Calculated properties

La2Pd4In3 in Cmce / r²SCAN / formation energy: -0.79 eV/atom